Computed values

BaLa2HfO6 (R3)
functional: DFT (r2SCAN)
theoretical energy band gap: 4.41 eV

MgPt2In (I4/mmm)
functional: DFT (PBEsol)
bulk elastic modulus: 158 GPa